Calculated properties

We ran binary-encounter-Bethe (BEB) theory on G0W0 levels//ωB97X-D3(BJ) on gaseous RuMe4 (name: tetramethylruthenium) (remark: not checked against measurements) and found that its total EI cross section (50 eV) is 20.3 Å², its total EI cross section (70 eV) is 21.1 Å², its total EI cross section (100 eV) is 20.3 Å², its total EI cross section (200 eV) is 16.0 Å², its total EI cross section (500 eV) is 9.30 Å² and its total EI cross section (1000 eV) is 5.62 Å².

When gaseous LaH(iPr)2 (name: hydridodiisopropyllanthanum) is calculated with binary-encounter-Bethe (BEB) theory on G0W0 levels//ωB97X-D3(BJ) (remark: not checked against measurements), the total EI cross section (50 eV) is 25.7 Å², the total EI cross section (70 eV) is 26.4 Å², the total EI cross section (100 eV) is 25.0 Å², the total EI cross section (200 eV) is 19.1 Å², the total EI cross section (500 eV) is 10.9 Å² and the total EI cross section (1000 eV) is 6.55 Å².

When gaseous GaMe(dmae) (name: (2-dimethylaminoethoxo)(methyl)gallium) is calculated with binary-encounter-Bethe (BEB) theory on G0W0 levels//ωB97X-D3(BJ) (remark: not checked against measurements), the total EI cross section (50 eV) is 20.8 Å², the total EI cross section (70 eV) is 22.1 Å², the total EI cross section (100 eV) is 21.7 Å², the total EI cross section (200 eV) is 17.6 Å², the total EI cross section (500 eV) is 10.7 Å² and the total EI cross section (1000 eV) is 6.59 Å².

When gaseous GaMe2(NMe3) (name: dimethyl(trimethylamine)gallium) is calculated with binary-encounter-Bethe (BEB) theory on G0W0 levels//ωB97X-D3(BJ) (remark: not checked against measurements), the total EI cross section (50 eV) is 20.9 Å², the total EI cross section (70 eV) is 21.8 Å², the total EI cross section (100 eV) is 21.1 Å², the total EI cross section (200 eV) is 16.8 Å², the total EI cross section (500 eV) is 10.1 Å² and the total EI cross section (1000 eV) is 6.21 Å².

When gaseous YCp3 (name: tris(cyclopentadienyl)yttrium) is calculated with binary-encounter-Bethe (BEB) theory on G0W0 levels//ωB97X-D3(BJ) (remark: not checked against measurements), the total EI cross section (50 eV) is 40.3 Å², the total EI cross section (70 eV) is 41.9 Å², the total EI cross section (100 eV) is 40.3 Å², the total EI cross section (200 eV) is 31.4 Å², the total EI cross section (500 eV) is 18.2 Å² and the total EI cross section (1000 eV) is 11.0 Å².

We ran binary-encounter-Bethe (BEB) theory on G0W0 levels//ωB97X-D3(BJ) on gaseous Co(O2CH) (name: (formato)cobalt) (remark: not checked against measurements) and found that its total EI cross section (50 eV) is 8.85 Å², its total EI cross section (70 eV) is 9.79 Å², its total EI cross section (100 eV) is 10.1 Å², its total EI cross section (200 eV) is 9.03 Å², its total EI cross section (500 eV) is 5.98 Å² and its total EI cross section (1000 eV) is 3.84 Å².

We ran binary-encounter-Bethe (BEB) theory on G0W0 levels//ωB97X-D3(BJ) on gaseous Nb(NEt2)3 (name: tris(diethylamido)niobium) (remark: not checked against measurements) and found that its total EI cross section (50 eV) is 49.8 Å², its total EI cross section (70 eV) is 52.0 Å², its total EI cross section (100 eV) is 50.1 Å², its total EI cross section (200 eV) is 39.2 Å², its total EI cross section (500 eV) is 22.7 Å² and its total EI cross section (1000 eV) is 13.7 Å².

When gaseous Ru(CO)(CNMe) (name: carbonyl(methyl isocyanide)ruthenium) is calculated with binary-encounter-Bethe (BEB) theory on G0W0 levels//ωB97X-D3(BJ) (remark: not checked against measurements; a ground state's spin is unsure), the total EI cross section (50 eV) is 17.8 Å², the total EI cross section (70 eV) is 18.6 Å², the total EI cross section (100 eV) is 18.2 Å², the total EI cross section (200 eV) is 14.6 Å², the total EI cross section (500 eV) is 8.70 Å² and the total EI cross section (1000 eV) is 5.30 Å².

We ran binary-encounter-Bethe (BEB) theory on G0W0 levels//ωB97X-D3(BJ) on gaseous BaO (name: barium monoxide) (remark: not checked against measurements; too low, as an outer core shell is left out) and found that its total EI cross section (50 eV) is 10.3 Å², its total EI cross section (70 eV) is 10.1 Å², its total EI cross section (100 eV) is 9.24 Å², its total EI cross section (200 eV) is 6.88 Å², its total EI cross section (500 eV) is 3.87 Å² and its total EI cross section (1000 eV) is 2.30 Å².

We ran binary-encounter-Bethe (BEB) theory on G0W0 levels//ωB97X-D3(BJ) on gaseous Ru(C4H6)(CO) (name: (butadiene)(carbonyl)ruthenium) (remark: not checked against measurements) and found that its total EI cross section (50 eV) is 20.2 Å², its total EI cross section (70 eV) is 21.2 Å², its total EI cross section (100 eV) is 20.7 Å², its total EI cross section (200 eV) is 16.5 Å², its total EI cross section (500 eV) is 9.80 Å² and its total EI cross section (1000 eV) is 5.96 Å².

We ran binary-encounter-Bethe (BEB) theory on G0W0 levels//ωB97X-D3(BJ) on gaseous TiH (name: titanium monohydride) (remark: not checked against measurements) and found that its total EI cross section (50 eV) is 6.05 Å², its total EI cross section (70 eV) is 5.99 Å², its total EI cross section (100 eV) is 5.62 Å², its total EI cross section (200 eV) is 4.34 Å², its total EI cross section (500 eV) is 2.55 Å² and its total EI cross section (1000 eV) is 1.55 Å².

We ran binary-encounter-Bethe (BEB) theory on G0W0 levels//ωB97X-D3(BJ) on gaseous AlMe(OtBu) (name: (tert-butoxo)(methyl)aluminium) (remark: not checked against measurements) and found that its total EI cross section (50 eV) is 19.2 Å², its total EI cross section (70 eV) is 20.1 Å², its total EI cross section (100 eV) is 19.4 Å², its total EI cross section (200 eV) is 15.2 Å², its total EI cross section (500 eV) is 8.81 Å² and its total EI cross section (1000 eV) is 5.32 Å².

We ran binary-encounter-Bethe (BEB) theory on Hartree-Fock orbitals with an ωB97M-V threshold on gaseous NiH(iPr-amd) (name: (N,N'-diisopropylacetamidinato)hydridonickel) (remark: not checked against measurements; its ionization threshold is unsure) and found that its total EI cross section (50 eV) is 24.6 Å², its total EI cross section (70 eV) is 26.5 Å², its total EI cross section (100 eV) is 26.3 Å², its total EI cross section (200 eV) is 21.5 Å², its total EI cross section (500 eV) is 13.1 Å² and its total EI cross section (1000 eV) is 8.05 Å².

We ran binary-encounter-Bethe (BEB) theory on Hartree-Fock orbitals with an ωB97M-V threshold on gaseous PtCl2(tmeda) (name: dichloro(tetramethylethylenediamine)platinum) (remark: not checked against measurements) and found that its total EI cross section (50 eV) is 30.3 Å², its total EI cross section (70 eV) is 32.2 Å², its total EI cross section (100 eV) is 31.5 Å², its total EI cross section (200 eV) is 25.2 Å², its total EI cross section (500 eV) is 14.8 Å² and its total EI cross section (1000 eV) is 9.01 Å².

When gaseous BaI (name: barium monoiodide) is calculated with binary-encounter-Bethe (BEB) theory on G0W0 levels//ωB97X-D3(BJ) (remark: not checked against measurements; too low, as an outer core shell is left out), the total EI cross section (50 eV) is 12.9 Å², the total EI cross section (70 eV) is 11.7 Å², the total EI cross section (100 eV) is 10.1 Å², the total EI cross section (200 eV) is 6.77 Å², the total EI cross section (500 eV) is 3.51 Å² and the total EI cross section (1000 eV) is 2.02 Å².

When gaseous Ir(C2H4) (name: (ethylene)iridium) is calculated with binary-encounter-Bethe (BEB) theory on G0W0 levels//ωB97X-D3(BJ) (remark: not checked against measurements), the total EI cross section (50 eV) is 14.5 Å², the total EI cross section (70 eV) is 14.8 Å², the total EI cross section (100 eV) is 14.1 Å², the total EI cross section (200 eV) is 11.0 Å², the total EI cross section (500 eV) is 6.37 Å² and the total EI cross section (1000 eV) is 3.84 Å².